With MS0, we obtain for PtNi$_{3}$Si$_{2}$ (P-6m2) a density of states within about 0.2 eV of the Fermi level of 0.520 states/eV per atom.
With r2SCAN, we obtain for Pb$_{5}$MgSe$_{3}$Te$_{3}$ (P3m1) (-1.5% biaxial strain parallel to (11-20)) a volume of 30.1 Å³/atom.